Simulation summary

Task: estimate the v2-sregTM result for the (0 0 1) MnAlSi surface (space group P4/nmm) (11.4 Å film).
Answer: DOS near EF (about ±0.2 eV) 0.372 states/eV per atom, spin polarisation near the Fermi level -3.52 % and maximum atom-resolved spin moment 1.857 Bohr magnetons

Q: What does hybrid DFT (HSE06) give for the (1 0 0) CaCu9Cd2 surface (space group P4/mbm) (12.4 Å film)?
A: The DOS near EF (about ±0.2 eV) is 0.226 states/eV per atom.

Q: What does DFT (r2SCAN) give for the (001) surface of SrPdIn (space group Pnma) (16.9 Å film)?
A: The DOS near EF (about ±0.2 eV) is 0.577 states/eV per atom.

Q: What does HSE12s give for the (1 0 1) NiFe surface (space group I4_1/amd) (12.5 Å film)?
A: The DOS near EF (about ±0.2 eV) is 0.261 states/eV per atom, the spin polarisation near the Fermi level is -24.39 % and the maximum atom-resolved spin moment is 3.424 Bohr magnetons.

Task: estimate the r2SCAN+SOC result for the (001) surface of HfTi4C2N3 (space group C2/m) (14.5 Å film).
Answer: DOS near EF (about ±0.2 eV) 0.308 states/eV per atom

Q: What does DFT (PBEsol) give for the (11-20) Hf4C2AsSe surface (space group P-6m2) (6.8 Å film)?
A: The DOS near EF (about ±0.2 eV) is 0.433 states/eV per atom.

Task: estimate the HSEsol result for a (110) surface slab of Nb4Mo (about 10 Å thick ({310} on the underlying cubic axes), with Ta for the outermost Nb).
Answer: DOS near EF (about ±0.2 eV) 0.757 states/eV per atom

Task: estimate the DFT-LDA result for the (110) surface of MgRuGa (space group I4mm) (6.7 Å film).
Answer: DOS near EF (about ±0.2 eV) 0.686 states/eV per atom